Simulation summary

* ZnMgSi2SbP3 in P1: HISS (remark: doubtful: it includes the strain energy of another functional's geometry) formation energy referenced to the I-4 phases of MgZnSi2P4 and MgZnSi2Sb4 40.92 meV/atom